formula & space group & method & result \\
\hline
Ti3MoN5 & P21/m & r²SCAN & D_calc 5.60 g cm⁻³; cohesive energy Ec 6.31 eV atom⁻¹; DOS at the Fermi level 0.20 per eV per atom \\
KBaFeRu3As4 & No. 25 & r²SCAN & D_calc 6.48 g cm⁻³; formation energy with respect to competing phases 39 meV per atom; cohesive energy Ec 4.38 eV atom⁻¹; DOS at the Fermi level 0.46 per eV per atom \\
tungsten molybdenum sulfide WMoS8 & No. 2 & r2SCAN+D4 & D_calc 3.95 g cm⁻³; formation energy with respect to competing phases 14 meV per atom \\
AlPON2 & No. 9 & r²SCAN & D_calc 2.77 g cm⁻³; cohesive energy Ec 5.50 eV atom⁻¹ \\